DFT results

DD-PBE0 on HSE06 geometries predicts that Ag_Ga in indium gallium zinc oxide (P2/m) (Ga and Zn ordered in rows, charge -1, spin 1/2, about Cs symmetry, nucleus: Ga with 5 O at 1.90 to 1.97 Å, 3.08 Å from the atom with the most spin) (remark: the isotropic part lacks core polarization) has an isotropic hyperfine parameter a(⁶⁹Ga) of -30.5 MHz and an axial hyperfine coupling constant b of ⁶⁹Ga (with A∥ = a + 2b) of 0.43 MHz.
DFT-LDA predicts that tetragonal (P42/nmc) HfO2 with Ce on 6.25% of the cation sites (clamped to the polar phase's (001) plane at -2% biaxial strain, in its own lowest orientation, one quasi-random Hf30Ce2O64 cell) (remark: not checked against measurements) has a smallest of the three pseudocubic lattice parameters of 4.906 angstrom, an intermediate pseudo-cubic cell parameter of 5.096 angstrom and a longest cell edge in the pseudocubic setting of 5.131 angstrom.
HSE06 on r²SCAN geometries gives an O atom (bonded to 1 In and 2 Ga at 1.86 to 2.17 Å) in amorphous In-Ga-Zn oxide (In:Ga:Zn = 3:1:2) (defect-free, quenched sample 1) (remark: such values missed their lab check; a learned potential made the glass) a ¹⁷O QCC (C_Q) of 6.62 MHz.
PBEsol on rescaled r²SCAN geometries gives a suspended (10-10)-oriented film, 0.7 nm in thickness, of elemental ruthenium (P6_3/mmc) (6-atomic-layer film at 300 K, current flow parallel to [1-210], two Ru-terminated surfaces with a first interlayer distance of 0.78 Å as cleaved, 8.7 H adatoms per nm² in an ordered array on the upper one) (remark: not checked against measurements; functionals differ widely on its moments) a width-normalised ballistic conductance for a chemical potential shift of -0.2 eV of 14.7 G₀/nm, a width-normalised ballistic conductance for a chemical potential shift of -0.1 eV of 14.9 G₀/nm, a width-normalised ballistic conductance for a chemical potential shift of +0.1 eV of 12.8 G₀/nm and a width-normalised ballistic conductance for a chemical potential shift of +0.2 eV of 13.3 G₀/nm.
HSE06 on r²SCAN geometries predicts that an O atom (bonded to 2 In and 2 Ga; 3.17 Å from the defect) at an O vacancy (charge 0; the missing O was bonded to 3 In and 1 Ga; nearest metals Ga at 1.8 Å, In at 1.8 Å, In at 2.2 Å, In at 2.5 Å and Ga at 3.3 Å) in In-Ga-O in the amorphous phase (In:Ga at. ratio 1:1) (remark: such values missed their lab check; a learned potential made the glass) has a ¹⁷O QCC (C_Q) of -1.96 MHz.
harmonic transition-state theory on optB88-vdW//rev-vdW-DF2 predicts that F atom transfer from adsorbed SiCl2F to the Si-terminated NiSi2(111) surface, leaving SiCl2* (remark: the same calculation in rev-vdW-DF2 missed its lab check on barriers) has a log10 of the forward rate coefficient in s⁻¹ at 200 °C of 0.7, a log10 of the forward rate coefficient in s⁻¹ at 300 °C of 2.7, a log10 of the forward rate coefficient in s⁻¹ at 400 °C of 4.2 and a log₁₀(k_−1/s⁻¹), reverse step, per site with θ = 1 for each reacting adsorbate, T = 300 °C of 4.1.
scalar-relativistic ωB97M-V gives a neutral Sc atom interacting with a neutral Bi atom in vacuum (ΔE = E_pair − ΣE_atom, lowest electronic state identified) (remark: not checked against measurements) an interaction energy at a separation of 0.3 Å of 9838.7 eV, an interaction energy at a separation of 0.35 Å of 6607.6 eV, an interaction energy at a separation of 0.4 Å of 4545.8 eV, an interaction energy at a separation of 0.45 Å of 3224.7 eV, an interaction energy at a separation of 0.5 Å of 2358.5 eV and an interaction energy at a separation of 0.6 Å of 1331.8 eV.
r²SCAN ΔSCF gives a metal with a share of the trapped electrons at interstitial H (charge -1; with two electrons trapped on metals) in amorphous In-Ga-Zn oxide (In:Ga:Zn = 1:3:6) (remark: not checked against measurements; a learned potential made the glass; without the cell's charged background, about 0.2 eV higher per unit of positive charge; some sites may ionize in a larger cell; some sites include a lasting rearrangement of the glass; most sites are probably less stable than at charge +1) an average In 3d binding energy shift for 11 sites occupied by In, with respect to the In average in the defect-free film of -0.50 eV, an In 3d CLS (min. of 11 In sites, site BE minus average In BE in the defect-free film) of -1.02 eV, an In 3d BE shift vs. the defect-free film's In mean (highest of 11 sites occupied by In) of -0.02 eV, an average Zn 2p binding energy shift for 10 sites occupied by Zn, with respect to the Zn average in the defect-free film of -0.10 eV, a Zn 2p CLS (min. of 10 Zn sites, site BE minus average Zn BE in the defect-free film) of -1.06 eV and a Zn 2p BE shift vs. the defect-free film's Zn mean (highest of 10 sites occupied by Zn) of 0.42 eV.
r²SCAN+rVV10 gives a Hf atom (bonded to 3 N and 5 C, and to O of the surface) of intact adsorbed HfCp(NMe2)3 on Ir(111) with a quarter monolayer of O adsorbed at fcc hollows in a (2×2) pattern (0.98 nm⁻² coverage) a length of the shortest hafnium–nitrogen bond of 2.09 angstrom, a largest bond length d(Hf–N) of 2.18 angstrom, a length of the shortest hafnium–carbon bond of 2.49 angstrom, a largest bond length d(Hf–C) of 2.54 angstrom, a r(Hf_ads–O_surf) of 2.25 angstrom and a vertical offset Δz from the highest non-H atom of the pre-adsorption surface of 2.5 angstrom.
RPBE on r²SCAN+rVV10 geometries gives single Au atom on free-standing monolayer 1H-MoS2 with one S of the top layer substituted by O (remark: not checked against measurements) a top-to-bottom penetration barrier (E_b) from the as-landed adsorbed state of 6.45 eV and a penetration barrier from below, relative to the landing site of 6.58 eV.
LAK on r²SCAN geometries gives an O atom (bonded to 2 In and 2 Zn at 1.95 to 2.51 Å) in amorphous multicomponent oxide with In, Ga and Zn cations in a mole ratio of 2:1:2 (defect-free, melt-quenched sample 3) (remark: such values missed their lab check; a learned potential made the glass) a ¹⁷O QCC (C_Q) of -3.68 MHz.
ωB97M-V/SMD//B3LYP-D4 predicts that Ga–O bond cleavage in Ga(OH)2(H2O)-OGa(OH)2(H2O) (a cluster model of Ga2O3) by Cl⁻ in aqueous solution (microsolvated by 3 extra waters, 1 mol/L etchant, metal binds the entering ligand first) (remark: this method missed its lab check; includes the metal's uptake of water; the metal may hold too few waters; forms with a further bridge, which can be much lower, were left out) has an E_elec(RC) rel. to isolated reactants of -77.5 kJ/mol, an E_el(TS1) − E_el(separated reactants) for Ga–Cl bond formation with H transfer of -69.5 kJ/mol, an electronic energy of the pre-cleavage intermediate bearing a new non-water ligand on the metal, referenced to the free reactants of -93.2 kJ/mol, an electronic energy of TS2 (Ga-O bond cleavage) relative to the separated reactants of -68.2 kJ/mol and an electronic energy ΔE of the product complex referenced to the free reactants of -78.0 kJ/mol.
rev-vdW-DF2//r²SCAN+rVV10 predicts that the reaction ZrI3* + F* → Zr vacancy + ZrFI3(g) at a top Zr atom (originally bonded to already come out onto the surface, 6.4 Å from its site, and has 6 F) on surface-fluorinated monoclinic ZrO2(-111) (F coverage: 18.0 atoms/nm²) (1.33 nm² supercell with the surface rebuilt) (remark: not checked against measurements; the surface has many rebuilt forms, and lower ones may exist; the surface is metastable, as it has a lower form) has a desorption energy (E_des) of the etch product of 1.88 eV.
PBEsol + Landauer transport gives the Σ5 (210)[001] symmetric tilt grain boundary in L12 Al3Sc (remark: the same calculation in r2SCAN missed its lab check on pure metals' clean boundaries) a RA of 1.48 fΩ m², an electron reflection coefficient R (mean) of 46.1 % and an areal Landauer conductance of 0.3117 ×10¹⁵ S/m².
ωB97M-V/C-PCM//B3LYP-D4 gives the aqueous cleavage of the Si-O bond of Si(OH)3-OSi(OH)3 (a cluster model of SiO2) by HF (3 further explicit waters, etchant at 1 mol/L, associative path) (remark: this method missed its lab check) a relative free energy of the product complex (PC) at 25 °C, with the sum of the isolated reactants set to zero of 1.8 kJ/mol.
r²SCAN+rVV10 gives a shorted capacitor of tetragonal (P4mm) PbTiO3 (001) between Pt(001) electrodes (17 cation planes thick, ending in PbO, fcc Pt strained to fit the film, abrupt single-domain model, with La in place of all the outermost cations at its top interface, polarized away from the top interface, planes counted from the interface that the polarization points away from) (remark: not checked against measurements) an avg. cation Bader charge, cation plane no. 13 of 1.43 e, an avg. cation Bader charge, cation plane no. 14 of 2.29 e, an avg. cation Bader charge, cation plane no. 15 of 1.43 e, an avg. cation Bader charge, cation plane no. 16 of 2.29 e and an avg. cation Bader charge, cation plane no. 17 of 1.19 e.